1. pristine p(2×2)-reconstructed Ge(100) with buckled dimers, C atom (in C8H24N4Ta; bonded to 3 H and N; one of 8 alike) of the adsorbed product of the step Ta(NMe2)5 → Ta(NMe2)4* + NMe2*, surface concentration Γ = 0.78 nm⁻²: PBEsol ΔSCF on r2SCAN+rVV10 geometries (remark: its lab check passed, but had no case like this; the product may have lower forms) C 1s binding energy (referenced to the vacuum level of the adsorbate-free surface, calibrated to one measured line) 290.66 eV
2. the reaction Ni(CH3)Cl* → NiCl* + CH3* on Ni(111): rev-vdW-DF2 Ni-C bond length in the transition state (breaking bond) 2.70 Å, absolute value of the transition-state imaginary frequency, frozen slab 88 1/cm, net atomic Bader charges summed over the adsorbate in the transition state -0.42 e, ΔZPE‡ (forward) -0.02 eV
3. inward diffusive transport of fluorine at the stepped (321)-oriented Mo surface, 10.8 fluorine adatoms per square nanometer (6 per cell), all left on the surface but the most weakly bound, which moves from its best buried site no deeper than 2.15 Å to its best site 2.15 to 4.3 Å deep: BEEF-vdW + harmonic transition-state theory on rescaled rev-vdW-DF2 geometries and vibrations (remark: not checked against measurements) log₁₀(k/s⁻¹) at 200 °C 4.5, log₁₀(k/s⁻¹) at 300 °C 6.0, log₁₀(k/s⁻¹) at 400 °C 7.0
4. CH3CH2CH2* → CH3CH2CH* + H*, Al/Cu-terminated θ-CuAl2(101): RPBE//rev-vdW-DF2 (remark: not checked against measurements) reaction energy with each species adsorbed separately 0.68 eV
5. α-AlF3(01-12) + 1 AlF3, ligand transfer F* + Ga(NMe2)3 → NMe2* + GaF(NMe2)2, which hands NMe2 to the added Al atom (originally bonded to 5 F), surface unit cell of 1.92 nm²: RPBE//r2SCAN+rVV10 (remark: not checked against measurements) E_ads of the reactant prior to reaction (more negative = stronger binding) -0.19 eV, energy change from the separated reactants to the products as adsorbed, desorption not included -0.63 eV, energy change of reaction at infinite separation of reactants and products, using the lowest-energy form of the surface found 0.02 eV
6. a-HfO2 on a-SiO2, O atom (bonded to 3 Hf at 2.01 to 2.10 Å; 3.1 Å from the defect's centre; 2.7 Å into the amorphous HfO2 from the interface) at an O vacancy with added 2 H (charge -2; 1.1 Å into the amorphous HfO2 from the interface) in a stack: PBEsol ΔSCF on HSE06 geometries (remark: atoms' shifts narrowly missed their lab check; one small model of the interface) O 1s chemical shift from the average binding energy in the bulk-like region of the amorphous HfO2 in the absence of the defect -0.57 eV, initial-state component of the O 1s binding-energy shift, referenced to the average peak position inside the pristine a-HfO2 -0.68 eV, O 1s CLS, screening part (ref. mean line inside defect-free a-HfO2) 0.11 eV
7. CCC–H bond-breaking step CHCC* → CCC* + H* on Al-terminated D023-ZrAl3(110): harmonic transition-state theory on rev-vdW-DF2 (remark: this method missed its lab check on barriers) log₁₀ of the forward rate constant kf (s⁻¹) at 200 °C 2.8, log₁₀ of the forward rate constant kf (s⁻¹) at 300 °C 4.6, log₁₀ of the forward rate constant kf (s⁻¹) at 400 °C 5.9, log10 kb (s⁻¹ per site, unit coverages) at 300 °C 1.9
8. reaction Ti(NH3)CpCl* → Ti(NH3)(Cp)* + Cl* on N/Ti-terminated TiN(100): RPBE//rev-vdW-DF2 (remark: this method puts whole depositions too far uphill) reaction energy with each species adsorbed separately 0.65 eV
9. AlN with dual cation substitution by Mg (8.33%) and Hf (8.33%) in the layered-hexagonal (h-BN-type) phase, layers held planar, εxx = εyy = 0% referred to the wurtzite phase's (0001) plane, one SQS realization, Al40Mg4Hf4N48: PBEsol (remark: the same calculation in HSE06 missed its lab check) calculated Eg (counting any defect levels) 1.88 eV
10. amorphous In-Ga oxide (In:Ga = 1:2), O atom (of a hydroxyl; neighbours Ga at 1.92 Å (which has 5 O), Ga at 2.04 Å (5 O); H at 0.973 Å; 0.97 Å from the defect) at interstitial H (charge +1; as a hydroxyl; nearest metals Ga at 2.4 Å, Ga at 2.4 Å, Ga at 2.7 Å, Ga at 2.8 Å and Ga at 3.0 Å): r2SCAN with a full core hole (remark: such values missed their lab check; a learned potential made the glass; includes a lasting rearrangement of the glass) O K-edge XANES onset shift (same atom, with defect minus without) 1.56 eV, O K-edge XAS spectral centroid relative to that of the same atom in the absence of the defect 0.88 eV
11. (0001)-oriented α-Al2O3 with a bare surface, band of the Al-O stretch of O bonded to three Al and Hf (mixed with the Hf-O stretch of O bonded to Al and Hf; symmetric Hf-O stretch of O bonded to three Al and Hf; one mode per cell) at the reacting site after the step HfCl3* → HfCl2* + Cl* (earlier: HfCl4 dissociates at its bond to Cl), 1.4 nm² supercell: rev-vdW-DF2 (remark: not checked against measurements; other bonds also changed, which the equation doesn't show; the product may have lower forms) infrared intensity per cell for polarization perpendicular to the surface 15 km/mol
12. beta-Ga2O3 in C2/m, vacancy–S defect pair (V_Ga–S_O), Ga site with 4 O neighbours at a mean 1.84 Å and O site with 3 Ga neighbours at a mean 1.87 Å, magnetic moment 1 μ_B at q = 0 and 0 μ_B at q = -1: HISS (remark: the same atoms are lower as another defect; such values missed their lab check) Franck–Condon energy EFC in final charge state 0, from the ground-state geometry of initial charge state -1 1.35 eV, Huang-Rhys parameter for charge state 0, from the relaxed geometry of charge state -1 43, effective vibrational energy ħΩ of the charge 0 state along the 0/-1 configuration coordinate 27 meV, Franck–Condon energy EFC in final charge state -1, from the ground-state geometry of initial charge state 0 1.42 eV, Huang-Rhys parameter for charge state -1, from the relaxed geometry of charge state 0 43, effective vibrational energy ħΩ of the charge -1 state along the 0/-1 configuration coordinate 29 meV
13. wurtzite AlN, vacancy–Ge defect pair (V_N–Ge_Al), charge +1, spin 1/2, about Cs symmetry, nucleus: Al with 3 N at 1.86 to 1.89 Å, 3.11 Å from the atom with the most spin, mean of 2 alike: DD-PBE0 on HSE06 geometries (remark: the isotropic part lacks core polarization) a_iso(²⁷Al) 110 MHz, b(²⁷Al) = (A∥ − A_iso)/2 9.97 MHz
14. (001)-oriented silicon with a chemisorbed hydrogen adlayer (2×1 reconstruction), reaction Si(SiH3)4(g) + H* → Si(SiH3)3* + SiH4(g) (exchange with a surface group; the two bonds swap partners) at a surface Si atom, 2.36 nm² surface cell: r2SCAN+rVV10 length of the new Si-Si bond in the product 2.36 Å
15. free-standing rutile (P42/mnm) GeO2(001) slab with 10 cation layers, 2×2 supercell, 4 HF adsorbed on each surface per 78 Å² cell: r2SCAN+rVV10 (remark: not checked against measurements) Δd_1,2/d_bulk (cation layers counted from the surface, average of both surfaces) -9.9 %, Δd_2,3/d_bulk (cation layers counted from the surface, average of both surfaces) 5.1 %, Δd_3,4/d_bulk (cation layers counted from the surface, average of both surfaces) -2.7 %, Δd_4,5/d_bulk (cation layers counted from the surface, average of both surfaces) 1.8 %, Δd_5,6/d_bulk (cation layers counted from the surface, average of both surfaces) -1.5 %
16. 4H-SiC(0001), with one H on each top Si atom, band of the antisymmetric Hf-N stretch of N bonded to two C and Hf (mixed with the rock of CH3 bonded to N; symmetric N-C stretch of CH3 bonded to N; 2 modes per cell) at the reacting site after the step Si-H* + Hf(NMe2)4 → Si-Hf(NMe2)3* + HNMe2, 1.0 nm² cell: rev-vdW-DF2 (remark: not checked against measurements; the product may have lower forms) infrared intensity per cell for polarization perpendicular to the surface 0.0 km/mol
17. breaking of the Ga-N bond in a cluster model of GaN, GaCl2(H2O)-NHGa(OH)2(H2O), on reaction with HF in the aqueous phase, microsolvated by 3 extra waters, 1 mol/L etchant, metal binds the entering ligand first: ωB97M-V/SMD//B3LYP-D4 (remark: this method missed its lab check; the metal has fewer neighbors than in many solids, so may react far more easily than its film; the metal may hold too few waters; ωB97M-V's barriers on metals are below measured ones; forms with a further bridge, which can be much lower, were left out) Gibbs energy of activation at 25 °C taken as the largest increase from the reactants or any preceding minimum 56.9 kJ mol⁻¹, log10 of the Eyring rate constant per bond (s⁻¹) at 25 °C and 1 M etchant 2.8
18. amorphous Ga-Zn-O with Ga:Zn = 1:1, Ga atom (bonded to 3 O; to 4 O without the defect; 1.34 Å from the defect) at an O vacancy with one H 3.9 Å away (charge -1; as H on metal; the missing O was bonded to 3 Ga; the metals nearest to the vacant site are Ga at 1.3 Å, Ga at 1.5 Å, Zn at 1.8 Å, Zn at 3.2 Å and Zn at 3.3 Å): r2SCAN (remark: such values missed their lab check; a learned potential made the glass; metals trap two of the electrons) C_Q(⁷¹Ga) 18.4 MHz, asymmetry ηQ of the quadrupole coupling tensor 0.67
19. Si2N2O on (001)-oriented Si, O atom (bonded to 2 Si at 1.61 to 1.62 Å with an angle of 130°; 3.0 Å from the defect's centre; 1.8 Å into the amorphous Si2N2O from the interface) at a Si dangling bond (backed by three Si) with added F (charge 0; 0.3 Å into the Si from the interface) in a stack: HSE06 ΔSCF (remark: atoms' shifts narrowly missed their lab check; one small model of the interface) O 1s chemical shift from the average binding energy in the bulk-like region of the amorphous Si2N2O in the absence of the defect 0.47 eV
20. gaseous Mg(NCO)2, name: bis(isocyanato)magnesium: G0W0@ωB97X-D3(BJ)//ωB97X-D3(BJ) EB of occupied level 1 (numbered from the HOMO, degenerate levels grouped) 11.0 eV
21. amorphous Ga-Zn-O with Ga:Zn = 1:5, Zn atom (bonded to 4 O; 2.58 Å from the defect) at interstitial H (charge -1; as a hydroxyl; nearest metals Zn at 2.5 Å, Zn at 2.5 Å, Zn at 2.6 Å, Zn at 2.6 Å and Zn at 2.9 Å): r2SCAN (remark: such values missed their lab check; a learned potential made the glass; it may ionize in a larger cell; metals trap two of the electrons, and in HSE06 such forms are almost never as stable as charge +1; includes a lasting rearrangement of the glass; the sign means little, as η is near 1) C_Q(⁶⁷Zn) -20.9 MHz, asymmetry ηQ of the quadrupole coupling tensor 0.90
22. RhAl in Pm-3m, vacancy-mediated migration of La, on the Al sublattice, in a pair with one Al vacancy: PBEsol on r2SCAN geometries (remark: not checked against measurements) vacancy–solute binding energy, positive for attraction 0.44 eV
23. amorphous In-Ga oxide (In:Ga = 1:1), Ga atom (bonded to 5 O; 3.34 Å from the defect) at an O vacancy with one H 2.1 Å away (charge -1; as H on metal; the missing O was bonded to 1 In and 2 Ga; the metals nearest to the vacant site are Ga at 1.4 Å, In at 1.7 Å, Ga at 2.5 Å, Ga at 3.4 Å and Ga at 3.4 Å): HSE06 on r2SCAN geometries (remark: such values missed their lab check; a learned potential made the glass; the structure isn't a minimum in HSE06; metals trap two of the electrons, and in HSE06 such forms are almost never as stable as charge +1) C_Q(⁷¹Ga) -8.0 MHz
24. monoclinic ZrO2 in P21/c, Re on Zr's site: HSE06 lowest stable net charge -3 e